CoFe3N4 (Fmm2) | MS1 (remark: doubtful: it includes the strain energy of another functional's geometry) | energy relative to the Pc order 0.028 meV/atom